First-principles data

formula & space group & case & functional & result \\
\hline
tetragonal ScCo$_2$B$_2$ & I4/mmm, No. 139 & compare: mixture & RPBE & volume V from the Hammer–Hansen–Nørskov functional (RPBE) 10.44 Å³/atom; energy of formation E$_f$ at the RPBE level -0.583 eV atom⁻¹ \\
tetragonal Ba$_2$Zn$_2$TiN$_4$ & P4$_2$/mcm, No. 132 & - & r²SCAN+rVV10 & formation energy from the elements -0.8 eV atom⁻¹ \\